Relaxed structures from a DFT study of atomic N adsorbed on Ir(111) precovered with 1.9 (EtCp) per nm²

They can include metastable forms and reference structures, such as a clean host or a free molecule. Learned potentials proposed many of the starting structures, and made any amorphous part.

A slab (C21H27Ir150N), relaxed in rev-vdW-DF2 with the first 100 atoms held:
199
Lattice="13.643 0 0 -6.8215 11.8152 0 0 0 30" pbc="T T F"
Ir 1.364 0.788 6
Ir 4.093 0.788 6
Ir 6.821 0.788 6
Ir 9.55 0.788 6
Ir 12.279 0.788 6
Ir 0 3.151 6
Ir 2.729 3.151 6
Ir 5.457 3.151 6
Ir 8.186 3.151 6
Ir 10.914 3.151 6
Ir -1.364 5.514 6
Ir 1.364 5.514 6
Ir 4.093 5.514 6
Ir 6.822 5.514 6
Ir 9.55 5.514 6
Ir -2.729 7.877 6
Ir 0 7.877 6
Ir 2.729 7.877 6
Ir 5.457 7.877 6
Ir 8.186 7.877 6
Ir -4.093 10.24 6
Ir -1.364 10.24 6
Ir 1.364 10.24 6
Ir 4.093 10.24 6
Ir 6.822 10.24 6
Ir 0 0 8.228
Ir 2.729 0 8.228
Ir 5.457 0 8.228
Ir 8.186 0 8.228
Ir 10.914 0 8.228
Ir -1.364 2.363 8.228
Ir 1.364 2.363 8.228
Ir 4.093 2.363 8.228
Ir 6.822 2.363 8.228
Ir 9.55 2.363 8.228
Ir -2.729 4.726 8.228
Ir 0 4.726 8.228
Ir 2.729 4.726 8.228
Ir 5.457 4.726 8.228
Ir 8.186 4.726 8.228
Ir -4.093 7.089 8.228
Ir -1.364 7.089 8.228
Ir 1.364 7.089 8.228
Ir 4.093 7.089 8.228
Ir 6.821 7.089 8.228
Ir -5.457 9.452 8.228
Ir -2.729 9.452 8.228
Ir 0 9.452 8.228
Ir 2.729 9.452 8.228
Ir 5.457 9.452 8.228
Ir 0 1.575 10.456
Ir 2.729 1.575 10.456
Ir 5.457 1.575 10.456
Ir 8.186 1.575 10.456
Ir 10.914 1.575 10.456
Ir -1.364 3.938 10.456
Ir 1.364 3.938 10.456
Ir 4.093 3.938 10.456
Ir 6.822 3.938 10.456
Ir 9.55 3.938 10.456
Ir -2.729 6.301 10.456
Ir 0 6.301 10.456
Ir 2.729 6.301 10.456
Ir 5.457 6.301 10.456
Ir 8.186 6.301 10.456
Ir -4.093 8.665 10.456
Ir -1.364 8.665 10.456
Ir 1.364 8.665 10.456
Ir 4.093 8.665 10.456
Ir 6.821 8.665 10.456
Ir -5.457 11.027 10.456
Ir -2.729 11.027 10.456
Ir 0 11.027 10.456
Ir 2.729 11.027 10.456
Ir 5.457 11.027 10.456
Ir 1.364 0.788 12.684
Ir 4.093 0.788 12.684
Ir 6.821 0.788 12.684
Ir 9.55 0.788 12.684
Ir 12.279 0.788 12.684
Ir 0 3.151 12.684
Ir 2.729 3.151 12.684
Ir 5.457 3.151 12.684
Ir 8.186 3.151 12.684
Ir 10.914 3.151 12.684
Ir -1.364 5.514 12.684
Ir 1.364 5.514 12.684
Ir 4.093 5.514 12.684
Ir 6.822 5.514 12.684
Ir 9.55 5.514 12.684
Ir -2.729 7.877 12.684
Ir 0 7.877 12.684
Ir 2.729 7.877 12.684
Ir 5.457 7.877 12.684
Ir 8.186 7.877 12.684
Ir -4.093 10.24 12.684
Ir -1.364 10.24 12.684
Ir 1.364 10.24 12.684
Ir 4.093 10.24 12.684
Ir 6.822 10.24 12.684
Ir 0.005 0.016 14.893
Ir 10.916 0.004 14.91
Ir 1.352 2.347 14.911
Ir -1.361 2.361 14.917
Ir 4.089 2.38 14.91
Ir 6.817 2.376 14.901
Ir 9.565 2.356 14.905
Ir -2.721 4.721 14.902
Ir -0.009 4.716 14.901
Ir 2.738 4.713 14.895
Ir 5.455 4.725 14.916
Ir 8.177 4.723 14.902
Ir -4.092 7.097 14.903
Ir -1.362 7.103 14.904
Ir 1.368 7.092 14.899
Ir 4.098 7.086 14.914
Ir 6.81 7.081 14.905
Ir -5.445 9.448 14.901
Ir -0.005 9.448 14.913
Ir -2.729 9.454 14.916
Ir 2.728 9.452 14.852
Ir 5.452 9.454 14.9
Ir -4.072 11.811 14.911
Ir -1.381 11.814 14.893
Ir 1.367 11.81 14.898
Ir 5.452 1.567 17.048
Ir 1.374 3.941 17.047
Ir 2.699 6.272 17.037
Ir -5.467 11.037 17.044
Ir 5.498 11.019 17.038
Ir -0.01 11.068 17.036
Ir 2.726 1.575 17.07
Ir 8.178 1.562 17.065
Ir 9.533 3.959 17.05
Ir -2.739 6.274 17.053
Ir 0.013 6.302 17.07
Ir 8.214 6.303 17.056
Ir 1.331 8.624 17.143
Ir 4.145 8.66 17.145
Ir 6.813 8.681 17.068
Ir 2.704 11.075 17.144
Ir 6.853 3.92 17.176
Ir -1.364 3.976 17.177
Ir -4.124 8.646 17.175
Ir 0.024 1.583 17.286
Ir 10.889 1.575 17.266
Ir 4.081 3.915 17.282
Ir 5.464 6.325 17.26
Ir -1.351 8.642 17.262
Ir -2.748 11.046 17.281
N 2.729 9.451 18.243
C -1.369 3.385 19.238
C 6.341 4.221 19.234
C -3.611 8.937 19.235
C 11.524 1.085 19.307
C 13.012 1.083 19.316
C -0.187 2.451 19.281
C 11.089 2.454 19.255
C 4.942 3.664 19.276
C 3.979 4.734 19.312
C 6.129 5.712 19.25
C 4.726 6.02 19.304
C -2.213 8.375 19.253
C -1.245 9.435 19.304
C -3.393 10.428 19.277
C -1.985 10.726 19.312
H 7.876 1.775 19.531
H -0.016 5.935 19.535
H 7.145 8.822 19.528
H 10.944 0.267 19.735
H 4.743 2.675 19.692
H 0.77 2.774 19.695
H 10.136 2.795 19.665
H 6.901 6.366 19.659
H 4.309 6.933 19.732
H -2.033 7.379 19.66
H -0.245 9.341 19.731
H -4.15 11.096 19.693
H -0.066 0.26 19.755
H 2.984 4.656 19.754
H -1.554 11.626 19.751
H 8.303 4.217 20.088
H -2.346 5.085 20.093
H 9.051 7.24 20.094
C 7.326 3.745 20.301
C -1.45 4.475 20.306
C -4.516 8.323 20.303
C 7.498 2.24 20.463
C -0.231 5.376 20.468
C 7.736 8.924 20.46
H 6.547 1.742 20.71
H 0.675 4.801 20.716
H 7.777 9.998 20.699
H 8.211 2.013 21.271
H -1.644 3.969 21.274
H 6.985 4.166 21.27
H -0.391 6.107 21.275
H -3.983 8.412 21.273
H 7.183 8.425 21.271

A slab (C21H27Ir150N), relaxed in rev-vdW-DF2 with the first 100 atoms held:
199
Lattice="13.643 0 0 -6.8215 11.8152 0 0 0 30" pbc="T T F"
Ir 1.364 0.788 6
Ir 4.093 0.788 6
Ir 6.821 0.788 6
Ir 9.55 0.788 6
Ir 12.279 0.788 6
Ir 0 3.151 6
Ir 2.729 3.151 6
Ir 5.457 3.151 6
Ir 8.186 3.151 6
Ir 10.914 3.151 6
Ir -1.364 5.514 6
Ir 1.364 5.514 6
Ir 4.093 5.514 6
Ir 6.822 5.514 6
Ir 9.55 5.514 6
Ir -2.729 7.877 6
Ir 0 7.877 6
Ir 2.729 7.877 6
Ir 5.457 7.877 6
Ir 8.186 7.877 6
Ir -4.093 10.24 6
Ir -1.364 10.24 6
Ir 1.364 10.24 6
Ir 4.093 10.24 6
Ir 6.822 10.24 6
Ir 0 0 8.228
Ir 2.729 0 8.228
Ir 5.457 0 8.228
Ir 8.186 0 8.228
Ir 10.914 0 8.228
Ir -1.364 2.363 8.228
Ir 1.364 2.363 8.228
Ir 4.093 2.363 8.228
Ir 6.822 2.363 8.228
Ir 9.55 2.363 8.228
Ir -2.729 4.726 8.228
Ir 0 4.726 8.228
Ir 2.729 4.726 8.228
Ir 5.457 4.726 8.228
Ir 8.186 4.726 8.228
Ir -4.093 7.089 8.228
Ir -1.364 7.089 8.228
Ir 1.364 7.089 8.228
Ir 4.093 7.089 8.228
Ir 6.821 7.089 8.228
Ir -5.457 9.452 8.228
Ir -2.729 9.452 8.228
Ir 0 9.452 8.228
Ir 2.729 9.452 8.228
Ir 5.457 9.452 8.228
Ir 0 1.575 10.456
Ir 2.729 1.575 10.456
Ir 5.457 1.575 10.456
Ir 8.186 1.575 10.456
Ir 10.914 1.575 10.456
Ir -1.364 3.938 10.456
Ir 1.364 3.938 10.456
Ir 4.093 3.938 10.456
Ir 6.822 3.938 10.456
Ir 9.55 3.938 10.456
Ir -2.729 6.301 10.456
Ir 0 6.301 10.456
Ir 2.729 6.301 10.456
Ir 5.457 6.301 10.456
Ir 8.186 6.301 10.456
Ir -4.093 8.665 10.456
Ir -1.364 8.665 10.456
Ir 1.364 8.665 10.456
Ir 4.093 8.665 10.456
Ir 6.821 8.665 10.456
Ir -5.457 11.027 10.456
Ir -2.729 11.027 10.456
Ir 0 11.027 10.456
Ir 2.729 11.027 10.456
Ir 5.457 11.027 10.456
Ir 1.364 0.788 12.684
Ir 4.093 0.788 12.684
Ir 6.821 0.788 12.684
Ir 9.55 0.788 12.684
Ir 12.279 0.788 12.684
Ir 0 3.151 12.684
Ir 2.729 3.151 12.684
Ir 5.457 3.151 12.684
Ir 8.186 3.151 12.684
Ir 10.914 3.151 12.684
Ir -1.364 5.514 12.684
Ir 1.364 5.514 12.684
Ir 4.093 5.514 12.684
Ir 6.822 5.514 12.684
Ir 9.55 5.514 12.684
Ir -2.729 7.877 12.684
Ir 0 7.877 12.684
Ir 2.729 7.877 12.684
Ir 5.457 7.877 12.684
Ir 8.186 7.877 12.684
Ir -4.093 10.24 12.684
Ir -1.364 10.24 12.684
Ir 1.364 10.24 12.684
Ir 4.093 10.24 12.684
Ir 6.822 10.24 12.684
Ir 0.005 0.022 14.913
Ir 2.738 0.003 14.893
Ir 5.463 0.003 14.913
Ir 10.917 0.006 14.897
Ir -1.359 2.365 14.911
Ir 1.353 2.357 14.905
Ir 4.109 2.361 14.914
Ir 6.805 2.353 14.908
Ir 9.556 2.353 14.893
Ir -2.717 4.731 14.926
Ir -0.008 4.718 14.9
Ir 2.73 4.733 14.903
Ir 5.465 4.739 14.904
Ir 8.192 4.73 14.898
Ir -4.093 7.09 14.854
Ir -1.37 7.091 14.9
Ir 1.377 7.083 14.903
Ir 4.097 7.094 14.91
Ir 6.818 7.084 14.919
Ir 2.747 9.449 14.91
Ir 8.188 9.445 14.9
Ir -2.725 9.451 14.909
Ir 0.01 9.469 14.901
Ir 5.441 9.45 14.898
Ir 1.348 11.805 14.907
Ir 2.719 1.587 17.048
Ir 8.206 1.587 17.045
Ir 1.392 3.949 17.046
Ir 9.521 3.907 17.048
Ir 6.819 8.706 17.039
Ir 5.452 11.019 17.05
Ir 4.087 3.924 17.052
Ir 6.84 3.952 17.073
Ir -0.007 6.317 17.07
Ir 8.153 6.266 17.144
Ir -1.32 8.653 17.05
Ir 1.351 8.672 17.05
Ir -5.447 11.015 17.07
Ir 2.738 11.033 17.063
Ir 10.892 1.556 17.151
Ir -2.673 6.293 17.161
Ir 2.708 6.286 17.158
Ir -4.103 8.724 17.154
Ir -2.754 11.023 17.15
Ir 0.021 1.556 17.276
Ir 5.452 1.603 17.275
Ir -1.374 3.96 17.262
Ir 5.473 6.284 17.273
Ir 4.079 8.691 17.276
Ir 0.015 11.013 17.279
N -4.095 7.094 18.243
C 11.387 1.828 19.209
C 3.199 6.578 19.217
C -2.29 11.304 19.216
C 4.762 0.976 19.261
C 6.17 1.264 19.314
C 12.79 1.283 19.26
C 0.098 2.361 19.312
C 11.581 3.319 19.256
C -0.664 3.642 19.311
C 4.594 6.019 19.269
C 5.559 7.083 19.316
C 3.408 8.068 19.261
C 4.814 8.373 19.314
C -0.902 10.727 19.264
C 0.078 11.778 19.317
H 10.797 3.972 19.649
H 12.986 0.289 19.671
H 3.996 1.642 19.667
H 4.779 5.021 19.673
H 6.557 6.996 19.747
H 2.635 8.723 19.67
H -0.734 9.723 19.663
H 6.6 2.163 19.759
H 1.092 2.285 19.757
H -0.263 4.553 19.753
H 5.235 9.276 19.758
H 1.064 11.677 19.771
H 10.28 0.163 19.988
H 9.403 1.699 20.006
H 2.108 4.914 20.012
H 1.205 6.435 19.997
H -3.417 9.658 20.018
H -4.29 11.188 19.989
C 10.39 1.243 20.198
C 2.197 5.998 20.204
C -3.303 10.739 20.202
C 10.798 1.461 21.661
C 2.589 6.243 21.668
C -2.908 10.992 21.663
H 3.996 0.254 21.878
H 11.767 0.988 21.882
H 10.888 2.533 21.894
H 3.566 5.794 21.903
H 2.655 7.32 21.89
H -1.937 10.53 21.901
H 10.05 1.031 22.344
H -3.657 10.569 22.348
H 1.845 5.806 22.35

A slab (C21H27Ir150N), relaxed in rev-vdW-DF2 with the first 100 atoms held:
199
Lattice="13.643 0 0 -6.8215 11.8152 0 0 0 30" pbc="T T F"
Ir 1.364 0.788 6
Ir 4.093 0.788 6
Ir 6.821 0.788 6
Ir 9.55 0.788 6
Ir 12.279 0.788 6
Ir 0 3.151 6
Ir 2.729 3.151 6
Ir 5.457 3.151 6
Ir 8.186 3.151 6
Ir 10.914 3.151 6
Ir -1.364 5.514 6
Ir 1.364 5.514 6
Ir 4.093 5.514 6
Ir 6.822 5.514 6
Ir 9.55 5.514 6
Ir -2.729 7.877 6
Ir 0 7.877 6
Ir 2.729 7.877 6
Ir 5.457 7.877 6
Ir 8.186 7.877 6
Ir -4.093 10.24 6
Ir -1.364 10.24 6
Ir 1.364 10.24 6
Ir 4.093 10.24 6
Ir 6.822 10.24 6
Ir 0 0 8.228
Ir 2.729 0 8.228
Ir 5.457 0 8.228
Ir 8.186 0 8.228
Ir 10.914 0 8.228
Ir -1.364 2.363 8.228
Ir 1.364 2.363 8.228
Ir 4.093 2.363 8.228
Ir 6.822 2.363 8.228
Ir 9.55 2.363 8.228
Ir -2.729 4.726 8.228
Ir 0 4.726 8.228
Ir 2.729 4.726 8.228
Ir 5.457 4.726 8.228
Ir 8.186 4.726 8.228
Ir -4.093 7.089 8.228
Ir -1.364 7.089 8.228
Ir 1.364 7.089 8.228
Ir 4.093 7.089 8.228
Ir 6.821 7.089 8.228
Ir -5.457 9.452 8.228
Ir -2.729 9.452 8.228
Ir 0 9.452 8.228
Ir 2.729 9.452 8.228
Ir 5.457 9.452 8.228
Ir 0 1.575 10.456
Ir 2.729 1.575 10.456
Ir 5.457 1.575 10.456
Ir 8.186 1.575 10.456
Ir 10.914 1.575 10.456
Ir -1.364 3.938 10.456
Ir 1.364 3.938 10.456
Ir 4.093 3.938 10.456
Ir 6.822 3.938 10.456
Ir 9.55 3.938 10.456
Ir -2.729 6.301 10.456
Ir 0 6.301 10.456
Ir 2.729 6.301 10.456
Ir 5.457 6.301 10.456
Ir 8.186 6.301 10.456
Ir -4.093 8.665 10.456
Ir -1.364 8.665 10.456
Ir 1.364 8.665 10.456
Ir 4.093 8.665 10.456
Ir 6.821 8.665 10.456
Ir -5.457 11.027 10.456
Ir -2.729 11.027 10.456
Ir 0 11.027 10.456
Ir 2.729 11.027 10.456
Ir 5.457 11.027 10.456
Ir 1.364 0.788 12.684
Ir 4.093 0.788 12.684
Ir 6.821 0.788 12.684
Ir 9.55 0.788 12.684
Ir 12.279 0.788 12.684
Ir 0 3.151 12.684
Ir 2.729 3.151 12.684
Ir 5.457 3.151 12.684
Ir 8.186 3.151 12.684
Ir 10.914 3.151 12.684
Ir -1.364 5.514 12.684
Ir 1.364 5.514 12.684
Ir 4.093 5.514 12.684
Ir 6.822 5.514 12.684
Ir 9.55 5.514 12.684
Ir -2.729 7.877 12.684
Ir 0 7.877 12.684
Ir 2.729 7.877 12.684
Ir 5.457 7.877 12.684
Ir 8.186 7.877 12.684
Ir -4.093 10.24 12.684
Ir -1.364 10.24 12.684
Ir 1.364 10.24 12.684
Ir 4.093 10.24 12.684
Ir 6.822 10.24 12.684
Ir 0.005 0.016 14.893
Ir 10.915 0.003 14.91
Ir 1.352 2.348 14.911
Ir -1.361 2.361 14.917
Ir 4.089 2.379 14.91
Ir 6.819 2.376 14.902
Ir 9.566 2.355 14.906
Ir -2.721 4.721 14.902
Ir -0.009 4.716 14.901
Ir 2.739 4.712 14.895
Ir 5.454 4.726 14.912
Ir 8.179 4.724 14.9
Ir -4.092 7.098 14.903
Ir -1.362 7.103 14.904
Ir 1.368 7.093 14.899
Ir 4.099 7.086 14.916
Ir 6.81 7.082 14.904
Ir -5.445 9.448 14.901
Ir -0.005 9.448 14.915
Ir -2.729 9.454 14.916
Ir 2.728 9.452 14.853
Ir 5.452 9.454 14.9
Ir -4.072 11.811 14.911
Ir -1.381 11.814 14.894
Ir 1.367 11.81 14.898
Ir 1.374 3.942 17.047
Ir 9.533 3.958 17.049
Ir 2.699 6.271 17.038
Ir -5.468 11.037 17.044
Ir 5.497 11.019 17.038
Ir -0.009 11.07 17.037
Ir 2.727 1.575 17.07
Ir 5.456 1.566 17.05
Ir 8.177 1.562 17.069
Ir -2.74 6.274 17.054
Ir 0.013 6.301 17.071
Ir 8.214 6.303 17.055
Ir 1.33 8.624 17.143
Ir 4.145 8.66 17.147
Ir 6.812 8.681 17.068
Ir 2.702 11.078 17.145
Ir 6.848 3.926 17.155
Ir -1.365 3.975 17.179
Ir -4.124 8.647 17.175
Ir 0.024 1.584 17.284
Ir 10.887 1.575 17.267
Ir 4.081 3.916 17.279
Ir 5.462 6.327 17.265
Ir -1.352 8.642 17.262
Ir -2.748 11.046 17.282
N 2.728 9.452 18.242
C -1.375 3.378 19.24
C 6.359 4.218 19.213
C -3.612 8.937 19.236
C -0.624 1.081 19.314
C 11.532 1.075 19.306
C 11.088 2.441 19.259
C -0.187 2.451 19.28
C 4.966 3.65 19.264
C 3.996 4.712 19.315
C 6.141 5.705 19.258
C 4.736 6.005 19.312
C -2.214 8.376 19.253
C -1.246 9.436 19.305
C -3.394 10.428 19.278
C -1.986 10.726 19.313
H -0.034 5.936 19.535
H 7.144 8.816 19.529
H 10.957 0.251 19.73
H 4.788 2.654 19.676
H 0.769 2.779 19.692
H 10.134 2.772 19.673
H 6.911 6.364 19.662
H 4.313 6.912 19.744
H -2.034 7.38 19.661
H -0.246 9.341 19.732
H -4.151 11.096 19.693
H -0.053 0.26 19.75
H 3.005 4.626 19.763
H -1.555 11.627 19.75
H 7.514 2.581 19.999
H 8.35 4.139 19.993
H -2.359 5.073 20.1
H 9.055 7.239 20.097
C 7.376 3.659 20.198
C -1.458 4.468 20.308
C -4.515 8.322 20.304
C -0.244 5.375 20.467
C 7.735 8.92 20.461
H 0.667 4.806 20.713
H 7.772 9.994 20.702
H -1.646 3.959 21.277
H -0.405 6.105 21.275
H -3.981 8.415 21.274
H 7.184 8.418 21.271
C 6.977 3.887 21.662
H 6.018 3.399 21.897
H 6.868 4.96 21.885
H 7.738 3.478 22.343

A slab (C21H27Ir150N), relaxed in rev-vdW-DF2 with the first 100 atoms held:
199
Lattice="13.643 0 0 -6.8215 11.8152 0 0 0 30" pbc="T T F"
Ir 1.364 0.788 6
Ir 4.093 0.788 6
Ir 6.821 0.788 6
Ir 9.55 0.788 6
Ir 12.279 0.788 6
Ir 0 3.151 6
Ir 2.729 3.151 6
Ir 5.457 3.151 6
Ir 8.186 3.151 6
Ir 10.914 3.151 6
Ir -1.364 5.514 6
Ir 1.364 5.514 6
Ir 4.093 5.514 6
Ir 6.822 5.514 6
Ir 9.55 5.514 6
Ir -2.729 7.877 6
Ir 0 7.877 6
Ir 2.729 7.877 6
Ir 5.457 7.877 6
Ir 8.186 7.877 6
Ir -4.093 10.24 6
Ir -1.364 10.24 6
Ir 1.364 10.24 6
Ir 4.093 10.24 6
Ir 6.822 10.24 6
Ir 0 0 8.228
Ir 2.729 0 8.228
Ir 5.457 0 8.228
Ir 8.186 0 8.228
Ir 10.914 0 8.228
Ir -1.364 2.363 8.228
Ir 1.364 2.363 8.228
Ir 4.093 2.363 8.228
Ir 6.822 2.363 8.228
Ir 9.55 2.363 8.228
Ir -2.729 4.726 8.228
Ir 0 4.726 8.228
Ir 2.729 4.726 8.228
Ir 5.457 4.726 8.228
Ir 8.186 4.726 8.228
Ir -4.093 7.089 8.228
Ir -1.364 7.089 8.228
Ir 1.364 7.089 8.228
Ir 4.093 7.089 8.228
Ir 6.821 7.089 8.228
Ir -5.457 9.452 8.228
Ir -2.729 9.452 8.228
Ir 0 9.452 8.228
Ir 2.729 9.452 8.228
Ir 5.457 9.452 8.228
Ir 0 1.575 10.456
Ir 2.729 1.575 10.456
Ir 5.457 1.575 10.456
Ir 8.186 1.575 10.456
Ir 10.914 1.575 10.456
Ir -1.364 3.938 10.456
Ir 1.364 3.938 10.456
Ir 4.093 3.938 10.456
Ir 6.822 3.938 10.456
Ir 9.55 3.938 10.456
Ir -2.729 6.301 10.456
Ir 0 6.301 10.456
Ir 2.729 6.301 10.456
Ir 5.457 6.301 10.456
Ir 8.186 6.301 10.456
Ir -4.093 8.665 10.456
Ir -1.364 8.665 10.456
Ir 1.364 8.665 10.456
Ir 4.093 8.665 10.456
Ir 6.821 8.665 10.456
Ir -5.457 11.027 10.456
Ir -2.729 11.027 10.456
Ir 0 11.027 10.456
Ir 2.729 11.027 10.456
Ir 5.457 11.027 10.456
Ir 1.364 0.788 12.684
Ir 4.093 0.788 12.684
Ir 6.821 0.788 12.684
Ir 9.55 0.788 12.684
Ir 12.279 0.788 12.684
Ir 0 3.151 12.684
Ir 2.729 3.151 12.684
Ir 5.457 3.151 12.684
Ir 8.186 3.151 12.684
Ir 10.914 3.151 12.684
Ir -1.364 5.514 12.684
Ir 1.364 5.514 12.684
Ir 4.093 5.514 12.684
Ir 6.822 5.514 12.684
Ir 9.55 5.514 12.684
Ir -2.729 7.877 12.684
Ir 0 7.877 12.684
Ir 2.729 7.877 12.684
Ir 5.457 7.877 12.684
Ir 8.186 7.877 12.684
Ir -4.093 10.24 12.684
Ir -1.364 10.24 12.684
Ir 1.364 10.24 12.684
Ir 4.093 10.24 12.684
Ir 6.822 10.24 12.684
Ir 5.454 0.002 14.909
Ir -1.358 2.369 14.897
Ir 1.368 2.378 14.915
Ir 4.102 2.356 14.898
Ir 6.804 2.352 14.912
Ir 9.549 2.355 14.885
Ir -2.724 4.734 14.911
Ir 0 4.728 14.912
Ir 2.713 4.719 14.905
Ir 5.455 4.723 14.885
Ir 8.195 4.731 14.902
Ir -4.092 7.093 14.855
Ir -1.352 7.092 14.929
Ir 1.353 7.079 14.904
Ir 4.091 7.095 14.907
Ir 6.836 7.108 14.92
Ir 2.739 9.449 14.899
Ir 8.183 9.442 14.91
Ir -2.731 9.458 14.926
Ir 0.003 9.46 14.89
Ir 5.458 9.458 14.908
Ir -4.082 11.806 14.904
Ir 1.357 11.808 14.898
Ir 4.113 11.807 14.911
Ir 6.809 11.812 14.909
Ir 2.713 1.588 17.041
Ir 2.748 6.31 17.048
Ir -5.448 11.039 17.042
Ir 0 1.565 17.051
Ir 8.21 1.585 17.05
Ir 10.902 1.584 17.07
Ir 4.107 3.947 17.056
Ir 9.539 3.881 17.066
Ir 6.819 3.953 17.083
Ir -2.721 6.288 17.116
Ir 5.452 6.259 17.056
Ir 8.126 6.254 17.146
Ir -4.096 8.716 17.132
Ir -1.321 8.677 17.055
Ir 1.367 8.68 17.061
Ir 2.705 11.042 17.052
Ir -1.4 3.925 17.163
Ir 4.058 8.652 17.154
Ir 0.029 11.023 17.163
Ir 5.468 1.606 17.267
Ir 1.384 3.917 17.269
Ir -0.017 6.327 17.281
Ir 6.792 8.667 17.252
Ir -2.745 11.016 17.276
Ir 5.435 11.062 17.283
N 9.529 7.097 18.233
C 0.504 3.636 19.247
C -0.892 4.202 19.229
C 4.552 8.934 19.214
C -0.48 11.314 19.217
C 3.982 0.012 19.311
C 6.136 0.99 19.259
C 4.733 1.299 19.309
C 1.478 4.695 19.303
C -0.668 5.692 19.285
C 0.737 5.986 19.316
C 5.947 8.376 19.252
C 6.91 9.438 19.305
C 4.76 10.425 19.266
C 6.166 10.729 19.319
C -1.878 10.758 19.263
H 9.836 3.987 19.475
H 6.136 7.373 19.644
H 6.912 1.646 19.662
H 4.319 2.208 19.748
H 0.681 2.638 19.658
H 2.471 4.602 19.746
H -1.424 6.357 19.704
H 7.911 9.338 19.729
H -2.065 9.761 19.673
H 3.991 11.082 19.677
H 1.162 6.887 19.757
H 6.585 11.63 19.77
H -3.833 11.744 19.754
H 3.529 7.244 20.031
H 2.559 8.722 19.983
H 0.584 9.643 20.026
H 1.511 11.146 20.001
H 11.763 2.502 20.081
C 3.566 8.333 20.205
C 0.51 10.729 20.212
C -1.816 3.588 20.28
C 10.424 4.169 20.398
H 10.427 5.256 20.567
H 9.88 3.696 21.23
H -1.305 3.696 21.26
C 3.933 8.624 21.666
C 0.123 10.99 21.673
H 6.9 0.253 21.889
H 4.932 8.233 21.914
H 3.936 9.706 21.869
H -0.863 10.56 21.908
H 3.21 8.156 22.351
H 0.858 10.54 22.356
